Within MACE-MPA-0 (machine-learned potential), FeCo3Ga2 (P-3m1) is found to have a formation energy of -0.24 eV/atom. Within vdW-DF3-opt1, Rb<sub>2</sub>KRhF<sub>6</sub> (Fm-3m) is found to have a calculated smallest direct gap of 2.204 eV. Within HSE06+D3, GaSeF (Pnnm) is found to have a volume of 20.0 Å³/atom. Within DFT-LDA, Ge<sub>2</sub>Si<sub>5</sub> (C2/m) is found to have a calculated widest gap near the Fermi level of 0.489 eV and a calculated gap between filled and empty levels of 0.489 eV.